Q: What does DFT (PBEsol) give for monoclinic Br2 I4 Rb2 Th1 (C2/m) (constrained to the Cs2ThBr2I4 lattice)?
A: The computed band-gap energy is 3.23 eV.